Simulation summary

| compound | symmetry | case | method | remark | result |
|---|---|---|---|---|---|
| amorphous In-Ga-Zn-O (In:Ga:Zn = 1:4:1) | - | Ga atom (bonded to 4 O; 3.12 Å from the defect) at an O vacancy (charge +2; the missing O was bonded to 1 In and 3 Ga; nearest metals Ga at 2.1 Å, Ga at 2.2 Å, Ga at 2.3 Å, In at 2.5 Å and Ga at 3.1 Å) | LAK on r2SCAN geometries | such values missed their lab check; a learned potential made the glass; includes a lasting rearrangement of the glass | C_Q(⁷¹Ga) 5.5 MHz |
| the aqueous oxidation of the Ge-Si bond of Ge(GeH3)(SiH3)(OH)-SiH3 (a cluster model of SiGe) by HO2⁻ | - | 3 further explicit waters, etchant at 1 mol/L, an alternative to the lowest path found, multistep oxidation | PBE0-D3(BJ)/SMD//B3LYP-D4 | this method missed its lab check; ωB97M-V's barriers for Ge and SiGe are far above those from measured etch rates | free energy of activation ΔG$_{act}$ (25 °C, max. rise from reactants or any prior minimum) 31.3 kJ/mol |
| AlCl3 adsorbed on Al-terminated D023-ZrAl3(110) | - | - | rev-vdW-DF2 | - | shortest Al–Zr bond length between adsorbate and surface 2.85 Å; shortest bond between an Al atom of the adsorbate and an Al atom of the surface 2.92 Å; shortest Cl–Al bond length between adsorbate and surface 2.36 Å; maximum Al–Cl bond distance in the adsorbate 2.38 Å |
| one adsorbed Nb atom on an Pt(111) substrate | - | - | RPBE | the same calculation in r2SCAN+rVV10 missed its lab check on metal adatoms | adatom binding energy relative to the free atom (negative = bound) -6.525 eV |
| nickel monoaluminide (NiAl) | Pm-3m | $\mathrm{Ru_{Ni}}$ defect, isostructural with CsCl, 108 atomic sites per supercell | DFT-r2SCAN | not checked against measurements | site preference energy (by which it's more stable than Ru on Al's site, with the chemical potentials of the host's elements equally far below the pure elements') 2.31 eV |
| Ir(100) with adsorbed IrF | - | - | rev-vdW-DF2 | - | net Bader charge of the adsorbate -0.15 e; work function shift on adsorption at 1 adsorbate per 1.19 nm² 0.23 eV; highest harmonic vibrational frequency of the adsorbate 626 cm⁻¹ |
| Ni–cyclo[CCHCHCHCH] fragment on Ni$_{2}$Al$_{3}$(10-11) with Al termination | - | - | RPBE//rev-vdW-DF2 | the same calculation in rev-vdW-DF2 missed its lab check | formation energy with Ni(s), CH$_{4}$(g) and H$_{2}$(g) as reference states 5.35 eV |
| splitting of adsorbed SiH$_{2}$F into adsorbed SiHF and one hydrogen adatom on the silicon-terminated (210) face of HfSi (axis lengths b < c < a) | - | - | rev-vdW-DF2 | this method missed its lab check | reaction barrier measured from the adsorbed reactant 0.26 eV |
| wurtzite AlN with Y on 33.3% of the cation sites | - | (0001) film at +2% biaxial strain, one quasi-random Al32Y16N48 cell, uniform polarization reversal through the layered hexagonal structure | DFT-PBEsol | not checked against measurements | energy barrier for polarization reversal 196.9 meV per formula unit; energy of the switched state relative to the initial state, with the dopant sites unchanged 0.9 meV per formula unit |
| interstitial O atom near the interface of Al$_{2}$SiO$_{5}$ with GaN(0001) | - | 1.3 Å into the GaN from interface 2, the N face, (000-1), of GaN against Al2SiO5, bonded to 4 Ga at charge +2, bonded to 3 Ga at charge -2 | DFT-HSE06 | one site in one model; includes a wider rearrangement of the stack; the defect moves or rebonds away from this site; its depth differs with its charge; this method missed its lab check; includes rebonding | mass-weighted structural difference between the equilibrium geometries in charge states +2 and 0 17.7 amu^½ Å |
| the gas-phase protolysis BF(CH3)2 + HF → BF2CH3 + CH4 | - | - | transition-state theory with Eckart tunneling on PBE0-D3(BJ)//ωB97X-D3(BJ) | the same calculation in ωB97M-V missed its lab check on rates | log10 of the high-pressure-limit rate constant (cm³ molecule⁻¹ s⁻¹) at 100 °C -24.5; log10 of the high-pressure-limit rate constant (cm³ molecule⁻¹ s⁻¹) at 200 °C -22.1; log10 of the high-pressure-limit rate constant (cm³ molecule⁻¹ s⁻¹) at 300 °C -20.5; log10 of the high-pressure-limit rate constant (cm³ molecule⁻¹ s⁻¹) at 400 °C -19.3 |
| gas-phase protolysis Rh(CH2CHCH2)3 + CH3C(O)OH → Rh(CH2CHCH2)2(CH3C(O)O) + CH3CHCH2 | - | - | PW6B95-D3(BJ)//ωB97X-D3(BJ) | the same calculation in ωB97M-V missed its lab check on activation energies; part of the path wasn't followed, so the barrier may be higher | enthalpic barrier at 298 K from infinitely separated reactants along the singlet reaction path 55.9 kJ/mol |
| the reaction CF2C(O)CC(CF3)O* → CF3C(O)CC(CF)O* + F* on Rh(100) | - | - | harmonic transition-state theory on RPBE//rev-vdW-DF2 | - | log10 k$_{f}$(200 °C) in s⁻¹ 9.1; log10 k$_{f}$(300 °C) in s⁻¹ 9.9; log10 k$_{f}$(400 °C) in s⁻¹ 10.4; log10 of the reverse rate constant in s⁻¹ at 300 °C, per site at unit coverages 2.4 |
| Ge(110) with a single hydrogen atom chemisorbed on each first-layer germanium atom | - | etch step (*Ge)(*GeH)2GeI + HI(g) → (*GeH)2GeI2 + *GeH (HI breaking the Ge-Ge back bond), 1.36 nm² supercell | r2SCAN+rVV10 | not checked against measurements; other bonds change too | product energy relative to the separated reactants -0.23 eV |
| reaction of Hf(CH$_{3}$O)Cl$_{3}$ with CH$_{3}$OH to form Hf(CH$_{3}$O)$_{2}$Cl$_{2}$ and HCl in the gas phase | - | - | PW6B95-D3(BJ)//ωB97X-D3(BJ) | the same calculation in ωB97M-V missed its lab check on transition metals' reaction enthalpies | enthalpy of reaction at 298 K 11.0 kJ/mol |
| amorphous In-Ga oxide (In:Ga = 1:5) | - | In atom (bonded to 5 O at 2.03 to 2.28 Å), defect-free, quenched sample 7 | LAK on r2SCAN geometries | such values missed their lab check, which had only other elements; a learned potential made the glass; the sign means little, as η is near 1 | QCC C_Q for In-115 -294 MHz |
| amorphous In-Ga-O with In:Ga = 1:2 | - | In atom (bonded to 5 O; to 6 O without the defect; 3.32 Å from the defect) at an O vacancy (charge 0; the missing O was bonded to 1 In and 2 Ga; nearest metals In at 1.7 Å, Ga at 1.8 Å, Ga at 2.8 Å, Ga at 3.1 Å and In at 3.3 Å) | DFT-r2SCAN | not checked against measurements; a learned potential made the glass; includes a lasting rearrangement of the glass; with the core hole its sign may differ | In 1s BE shift (initial state only) vs. mean In BE of the defect-free film -0.19 eV; In 1s binding energy shift in the initial-state approximation, relative to the same atom without the defect -0.36 eV |
| hafnium zirconate (HfZrO$_{4}$) | Pc | ($\mathrm{La_{Hf}}$ + $\mathrm{Ta_{Hf}}$) complex, polar orthorhombic phase, Hf and Zr in alternate (001) planes, charge +1, spin 1/2, about C1 symmetry, nucleus: O with 1 O at 2.08 Å, 2 Hf at 2.21 to 2.25 Å and 2 Zr at 2.22 to 2.33 Å, 2.08 Å from the atom with the most spin | r2SCAN on HSE06 geometries | a lower, rearranged state exists; in a test radical the isotropic part was over 25% off the all-electron value | ¹⁷O A$_{iso}$ -84.3 MHz; anisotropic ¹⁷O hyperfine coupling constant b (A∥ = a + 2b) -63.1 MHz |
| thermal ALD of Cu on Cu(111) from [Cu(iPr-amd)]2, then NH3, then H2 | - | doses: 10 Pa for 2 s then 100 Pa for 10 s then 100 Pa for 10 s, with 5 s purges, iPr-amd: N,N'-diisopropylacetamidinate | a mean-field microkinetic model on optB88-vdW//rev-vdW-DF2 (worse than guessing on published processes) | this model missed its lab check; the precursor already loosens a ligand as it lands; the model has no sink for the precursor's carbon, so any that stays limits growth; unlimited, CVD-like growth from an endless supply of gas | net growth per cycle (GPC) of Cu at 100 °C 14 atoms/nm²; net growth per cycle (GPC) of Cu at 200 °C 440 atoms/nm²; net growth per cycle (GPC) of Cu at 300 °C 8400 atoms/nm² |
| reaction HfHCpN* → HfHN* + (Cp)* on Hf/N-terminated HfN(100) | - | - | optB88-vdW//rev-vdW-DF2 | the same calculation in rev-vdW-DF2 missed its lab check; DFT didn't follow the whole path | reaction barrier measured from the adsorbed reactant 1.49 eV |
| the reaction Si3H8* + I* → SiH3SiH2SiH2* + HI* on Si-terminated tetragonal MoSi2(112) precovered with 5.6 I per nm² | - | 1.24 nm² cell | r2SCAN+rVV10//rev-vdW-DF2 | the same calculation in rev-vdW-DF2 missed its lab check on clean surfaces' barriers; the barrier may be far too high, as the path may not begin at the reactant's lowest pose; the surface itself rearranges; the layer rearranges into a higher form than its reference, and a lower one may exist; the search may have missed a lower arrangement of the layer | coverage-induced shift of the transition-state energy from its clean-surface value, both relative to the gas phase 1.40 eV |
| solid C18H54AsN3Si6 (SMILES C[Si](C)(C)N([As](N([Si](C)(C)C)[Si](C)(C)C)N([Si](C)(C)C)[Si](C)(C)C)[Si](C)(C)C) | - | molecular crystal, P21/c, Z = 4 (primitive cell), ordered model of the disordered structure | rev-vdW-DF2 | - | mean r(As–N) 1.935 Å; mean r(Si–N) 1.773 Å; mean r(Si–C) 1.886 Å; min. intermol. H-H dist. 2.07 Å; smallest intermolecular C–H separation 2.83 Å; min. intermol. C-C dist. 3.53 Å |
| a shorted capacitor of polar (Pca21) Hf0.5Zr0.5O2 (111) between Ru(0001) electrodes | - | 6 cation planes thick, ordered alloy, hcp Ru strained to fit the film, abrupt single-domain model, polarization counted from cubic fluorite, with Al in place of the metal of the electrode's first plane at its top interface, polarized away from the top interface | TASK on r2SCAN+rVV10 geometries | the same calculation in HSE06 missed its lab check | electron barrier Φ$_{e}$ at the interface with negative bound polarization charge 1.53 eV; electron barrier Φ$_{e}$ at the interface with positive bound polarization charge 2.41 eV; φ$_{Bp}$ at the interface where P points from the electrode into the film 3.79 eV; hole SBH at the interface on the head side of the polarization vector 2.91 eV |
| interstitial Ag in a-SiCN:H with 39 at.% H | - | q = +1 e, averaged over the simulation cells | DFT-r2SCAN | the glass is a bond-switching model | Q$_{Bader}$(Ag) at the saddle point of the migration path 0.57 e; M$_{tot}$ (migration transition state) 0.0 Bohr magnetons; nearest-neighbor distance of Ag at the transition state of migration 1.94 Å; host strain energy at the saddle point of the hop 0.58 eV |